Computed values

When Mo(OH)* → Mo* + OH* on the Mo(321) surface is calculated with optB88-vdW//rev-vdW-DF2 (remark: this method puts whole depositions too far uphill), the reaction energy relative to isolated adsorbed species, without coadsorbate interactions is -0.22 eV.

When the reaction Et2S2 → C2H5S* + C2H5S* (Et2S2 = diethyl disulfide) on bare (0001) face of ruthenium (lateral cell area: 1.01 nm²) is calculated with optB88-vdW//r2SCAN+rVV10 (remark: not checked against measurements), the ΔE, separated reactants → adsorbed products, annealed surface is -4.54 eV.

When loss of the cyclic CCHCHCHCH ligand from adsorbed Rh(cyclo-CCHCHCHCH) to the Rh(111) surface, leaving Rh* is calculated with RPBE//rev-vdW-DF2 (remark: this method puts whole depositions too far uphill), the reaction energy relative to isolated adsorbed species, without coadsorbate interactions is 0.78 eV.

We ran optB88-vdW//rev-vdW-DF2 on dissociation of adsorbed TiF<sub>3</sub> into TiF<sub>2</sub>* and F* on Al-terminated Al<sub>3</sub>Ti(110) (remark: this method puts whole depositions too far uphill) and found that its reaction energy relative to isolated adsorbed species, without coadsorbate interactions is 0.45 eV.

We ran optB88-vdW//rev-vdW-DF2 on the reaction Ti(N(CH3)2)2* + H* → Ti(N(CH3)2)* + HN(CH3)2* on Si/Ti-terminated Ti5Si3(0001) (remark: this method puts whole depositions too far uphill; the program warned about an electronic state) and found that its reaction energy relative to isolated adsorbed species, without coadsorbate interactions is 1.60 eV.

When the reaction [C2H5O]* + MoO2Cl2 → Cl* + [C2H5O]MoO2Cl* at a full inhibitor layer of ethanol (bound by EtOH → C2H5O* + ½ H2; 5.4 per nm²), less one molecule per cell, on bare (0001) face of cobalt (lateral cell area: 1.47 nm²) is calculated with rev-vdW-DF2//r2SCAN+rVV10 (remark: not checked against measurements; the reference layer relaxed to a lower form), the ΔE<sub>rxn</sub> (separated reactants → adsorbed products) is -2.42 eV and the reaction energy from the separated reactants to the separated products is -0.62 eV.

We ran RPBE//r2SCAN+rVV10 on the reaction Ta(NMe2)5 → C10H29N5Ta* + H* (by C-H scission; Ta(NMe2)5 = pentakis(dimethylamido)tantalum) on bare (110) face of tungsten (lateral cell area: 1.13 nm²) (remark: not checked against measurements) and found that its ΔE, separated reactants → adsorbed products, annealed surface is 0.60 eV.

When the etch step (*O)3ZrF + HCl(g) → (*O)2ZrClF···*OH (HCl adding across the Zr-O back bond; Zr in place of the reacting Si atom) on low-cristobalite SiO<sub>2</sub>(101) carrying 4.9 single silanol (≡Si–OH) sites per nm² (periodic slab with a lateral area of 1.63 nm²) is calculated with HSE06-D3(BJ)//r2SCAN+rVV10 (remark: not checked against measurements), the energy of the product state with respect to the non-interacting reactants is -0.68 eV and the reaction energy from separated reactants to product at the most favorable site found is -0.99 eV.

We ran HSE06-D3(BJ)//r2SCAN+rVV10 on the reaction [C4H9S]* + HfCp2Cl2 → Cl* + [C4H9S]Hf(C5H5)2Cl (HfCp2Cl2 = dichlorobis(cyclopentadienyl)hafnium) at a full inhibitor layer of butanethiol (bound by BuSH + OH* → C4H9S* + H2O; 3.3 per nm²) on a-HfO<sub>2</sub> (6.7 OH/nm²) (lateral cell area: 1.19 nm²) (remark: not checked against measurements; one patch of a glass that a learned potential made; the separated products may be too high) and found that its reaction energy from the separated reactants to the separated products is 0.82 eV.

When the dissociation of SiHN(C(CH<sub>3</sub>)(NCH<sub>3</sub>))(CH<sub>3</sub>)* into Me-amd* and SiH* on Co/Si-terminated CoSi(100) (Me-amd: N,N'-dimethylacetamidinate) is calculated with r2SCAN+rVV10//rev-vdW-DF2 (remark: not checked against measurements; the slab's lower magnetic state isn't used), the reaction energy relative to isolated adsorbed species, without coadsorbate interactions is -0.18 eV.

When the surface reaction cyclo[CCH<sub>2</sub>CH<sub>2</sub>CHCH(O)CH<sub>2</sub>CH<sub>2</sub>CH](ads) → cyclo[CCCH<sub>2</sub>CH<sub>2</sub>CH(O)CHCH<sub>2</sub>CH<sub>2</sub>](ads) + H(ads) on Ir(211) is calculated with rev-vdW-DF2 (remark: not checked against measurements), the reaction energy relative to isolated adsorbed species, without coadsorbate interactions is -0.59 eV.

We ran RPBE//rev-vdW-DF2 on dissociation of adsorbed SiFI<sub>2</sub> into SiFI* and I* on Si-terminated Mo<sub>3</sub>Si(110) (remark: not checked against measurements) and found that its reaction energy relative to isolated adsorbed species, without coadsorbate interactions is 0.09 eV.

We ran r2SCAN+rVV10 on the reaction MoCl5 → MoCl5* (between the inhibitors) at a full inhibitor layer of aniline (bound by aniline → C6H6N* + ½ H2; 4.5 per nm²) on clean (100)-oriented TiN surface (lateral cell area: 1.78 nm²) (remark: not checked against measurements) and found that its ΔE<sub>rxn</sub> (separated reactants → adsorbed products) is -1.88 eV.

We ran RPBE//rev-vdW-DF2 on dissociation of adsorbed HN(CH<sub>3</sub>)<sub>2</sub> into N(CH<sub>3</sub>)<sub>2</sub>* and H* on Si-terminated CoSi<sub>2</sub>(111) (remark: not checked against measurements) and found that its reaction energy relative to isolated adsorbed species, without coadsorbate interactions is 0.15 eV.

We ran r2SCAN+rVV10 on the reaction O-H* + Mo(PhEt)2 → O-Mo(PhEt)(PhEt·H)* (Mo(PhEt)2 = bis(ethylbenzene)molybdenum) at a full inhibitor layer of acetylacetone (enol) (bound by Hacac + OH* → C5H7O2* + H2O; 3.6 per nm²), less one molecule per cell, on a-Al<sub>2</sub>O<sub>3</sub> (7.2 OH/nm²) (lateral cell area: 1.11 nm²) (remark: not checked against measurements; one patch of a glass that a learned potential made; the slab has a lower form) and found that its ΔE<sub>rxn</sub> (separated reactants → adsorbed products) is 1.34 eV.

We ran rev-vdW-DF2 on the reaction SiH2OCH3* → SiHOCH3* + H* on Si-terminated TaSi2(10-12) (remark: not checked against measurements; the surface itself rearranges) and found that its reaction energy relative to isolated adsorbed species, without coadsorbate interactions is -0.08 eV.

When the reaction Mo(Cp)* → Mo* + (Cp)* on Mo/N-terminated β-Mo2N(001) is calculated with RPBE//rev-vdW-DF2 (remark: this method puts whole depositions too far uphill), the reaction energy relative to isolated adsorbed species, without coadsorbate interactions is 1.62 eV.

When splitting of CHCHO* into co-products HCO* and CH* on the (111) face of copper is calculated with RPBE//rev-vdW-DF2 (remark: not checked against measurements), the reaction energy relative to isolated adsorbed species, without coadsorbate interactions is 1.77 eV.

When the reaction chain-C6* → CCCCC* + C* on Si-terminated IrSi(011) (axes b < a < c) (chain-C6: a chain of bare carbon atoms) is calculated with r2SCAN+rVV10//rev-vdW-DF2 (remark: not checked against measurements), the reaction energy relative to isolated adsorbed species, without coadsorbate interactions is 0.77 eV.

When the reaction Si-N + HF → Si-F + H-N of one molecule with one Si-N bond in amorphous Si3N4 (at one 1.74 Å bond picked as typical, with the attacked Si bonded to 4 N, and the leaving N to 3 Si at angles of 93° and 145° to the bond) is calculated with r2SCAN+rVV10 (remark: this method missed its lab check on reaction energies; a learned potential made the glass; the molecule splits at another bond first; the attacked bond doesn't fully break), the Δ<sub>r</sub>E relative to the infinitely separated molecule and glass, negative if exoergic is 0.03 eV.

When the etch step (*Si)SiF3 + HCl(g) → *SiH + SiClF3(g) (HCl breaking the last Si-Si back bond; once the site has reacted with 2 F2) on F/Si(100)-(2×1) with F-Si-Si-F dimers (periodic slab with a lateral area of 1.18 nm²) is calculated with HSE06-D3(BJ)//r2SCAN+rVV10 with a ωB97M-V cluster correction (remark: not checked against measurements; may include the relief of strain in an etched pit), the reaction energy from separated reactants to separated products is -1.08 eV, the energy of the adsorbed products relative to the separated reactants is -1.47 eV and the E<sub>des</sub> of the gaseous product is 0.40 eV.

We ran PBE0-D3(BJ) on r2SCAN+rVV10 geometries on the reaction Si-H + NH3 → Si-NH2 + H2 of one molecule with one Si-H bond in hydrogenated amorphous SiCN with 39 atomic percent hydrogen (simulated as Si<sub>36</sub>N<sub>22</sub>C<sub>28</sub>H<sub>54</sub>) (H bound to 1 Si is displaced from Si with 2 H and 2 C ligands, at a single representative 1.49 Å bond) (remark: the same calculation in r2SCAN+rVV10 missed its lab check on reaction energies; the glass is a bond-switching model; includes a lasting rearrangement of the glass) and found that its overall reaction energy from the separated molecule and glass to the reacted glass and gaseous by-product (negative if exothermic) is -0.33 eV.

We ran rev-vdW-DF2 on r2SCAN+rVV10 geometries on the reaction Si-O + NH3 → Si-NH2 + H-O of one molecule with one Si-O bond in organosilicate glass (SiCOH) with CH2 as a quarter of its bridges (modelled as Si32C16O48H32) (at one 1.62 Å bond picked as typical, with the attacked Si bonded to 4 O, and the leaving O to 2 Si at an angle of 144° to the bond) (remark: the same calculation in r2SCAN+rVV10 missed its lab check on reaction energies; the glass is a bond-switching model) and found that its Δ<sub>r</sub>E relative to the infinitely separated molecule and glass, negative if exoergic is 1.18 eV.

We ran rev-vdW-DF2 on MoO(OH)Cl<sub>2</sub>* → MoOCl<sub>2</sub>* + OH* on hex. MoSi<sub>2</sub>(10-11) (Si-term.) (remark: this method puts whole depositions too far uphill) and found that its reaction energy relative to isolated adsorbed species, without coadsorbate interactions is -0.89 eV.